Simulation summary

Q: What does TASK give for the BaIr2Sn2(100) surface [P4/nmm, no. 129] (4.5 Å slab) (remark: doubtful)?
A: The WF is 2.93 eV.

Q: What does HSE give for In substituting for V (site 2 of 2) in WV2IrO8 [Imm2] (1 in 6)?
A: The density of states N(E) averaged over approximately EF ± 0.4 eV is 0.002 states/eV per atom, the total magnetic moment per cell is 7 Bohr magnetons and the maximum spin magnetic moment on a single atom is 1.563 Bohr magnetons.